{"formula": "a shorted capacitor of polar (Pca21) Hf0.5Zr0.5O2 (001) between Ti-ended TiN(111) electrodes", "case": "8 cation planes thick, ordered alloy, rock-salt TiN strained to fit the film, abrupt single-domain model, polarization counted from cubic fluorite, with Nb in place of the metal of the electrode's first plane at its top interface, at the top electrode", "xc": "RPBE on r2SCAN+rVV10 geometries", "remark": "the same calculation in r2SCAN+rVV10 missed its lab check; includes any change in the interface's bonding", "n-type Schottky barrier for P away from the electrode relative to P toward it [eV]": -0.79}
{"formula": "ferroelectric orthorhombic (Pca2_1) Hf0.5Zr0.5O2(111) sandwiched between short-circuited Ir(111) electrodes", "case": "6 cation planes thick, ordered alloy, fcc Ir strained to fit the film, abrupt single-domain model, polarization counted from cubic fluorite, with 1/2 N added for each outermost cation at its top interface, at the bottom electrode", "xc": "PBEsol on r2SCAN+rVV10 geometries", "remark": "the same calculation in r2SCAN+rVV10 missed its lab check; includes any change in the interface's bonding", "n-type Schottky barrier for P away from the electrode relative to P toward it [eV]": -0.16}
{"formula": "a shorted capacitor of wurtzite Al0.67Sc0.33N (0001) between Pt(111) electrodes", "case": "8 cation planes thick, ordered alloy with zigzag chains of the rarer cation, fcc Pt strained to fit the film, single domain, with 1/3 F added for each outermost cation at its top interface, at the top electrode", "xc": "LDA on r2SCAN+rVV10 geometries", "remark": "the same calculation in r2SCAN+rVV10 missed its lab check; an interface reacted; includes any change in the interface's bonding", "n-type Schottky barrier for P away from the electrode relative to P toward it [eV]": 1.05}
{"formula": "ferroelectric o-phase (Pca21) Hf0.5Zr0.5O2 (001) layer between two grounded Mo (110) contacts", "case": "8 cation planes thick, ordered alloy, bcc Mo strained to fit the film, abrupt single-domain model, polarization counted from cubic fluorite, with V in place of all the outermost cations and 1/2 O added for each outermost cation at its top interface, at the top electrode", "xc": "spin-polarized r2SCAN+rVV10 on geometries relaxed without spin", "remark": "the same calculation in r2SCAN+rVV10 missed its lab check; sensitive to spin; includes any change in the interface's bonding", "n-type Schottky barrier for P away from the electrode relative to P toward it [eV]": -0.05}
{"formula": "ferroelectric orthorhombic (Pca2_1) Hf0.5Zr0.5O2(111) sandwiched between short-circuited Pt(111) electrodes", "case": "6 cation planes thick, ordered alloy, fcc Pt strained to fit the film, abrupt single-domain model, polarization counted from cubic fluorite, with 1/2 H added for each outermost cation at its top interface, at the top electrode", "xc": "TASK on r2SCAN+rVV10 geometries", "remark": "the same calculation in r2SCAN+rVV10 missed its lab check; an electrode reconstructed; includes any change in the interface's bonding", "n-type Schottky barrier for P away from the electrode relative to P toward it [eV]": -0.06}
{"formula": "orthorhombic (Pca2_1) Hf0.5Zr0.5O2(001) ferroelectric capacitor with O-terminated RuO2(100) electrodes at zero bias", "case": "8 cation planes thick, ordered alloy, rutile RuO2 strained to fit the film, abrupt single-domain model, polarization counted from cubic fluorite, with 1 O removed for each outermost cation at its top interface, at the bottom electrode", "xc": "LDA on r2SCAN+rVV10 geometries", "remark": "the same calculation in r2SCAN+rVV10 missed its lab check; an electrode reconstructed; sensitive to spin; includes any change in the interface's bonding", "n-type Schottky barrier for P away from the electrode relative to P toward it [eV]": 1.57}
{"formula": "ferroelectric o-phase (Pca21) ZrO2 (001) layer between two grounded Mo (110) contacts", "case": "8 cation planes thick, bcc Mo strained to fit the film, abrupt single-domain model, polarization counted from cubic fluorite, with 1 O removed for each outermost cation at its top interface, at the bottom electrode", "xc": "PBEsol on r2SCAN+rVV10 geometries", "remark": "the same calculation in r2SCAN+rVV10 missed its lab check; includes any change in the interface's bonding", "n-type Schottky barrier for P away from the electrode relative to P toward it [eV]": -0.09}
{"formula": "a shorted capacitor of wurtzite Al0.67Sc0.33N (0001) between Mo(110) electrodes", "case": "8 cation planes thick, ordered alloy with zigzag chains of the rarer cation, bcc Mo strained to fit the film, single domain, with 1/3 O added for each outermost cation at its top interface, at the bottom electrode", "xc": "r2SCAN+rVV10", "remark": "this method missed its lab check; an interface reacted; includes any change in the interface's bonding", "n-type Schottky barrier for P away from the electrode relative to P toward it [eV]": -0.43, "λ_eff [Å]": -0.018}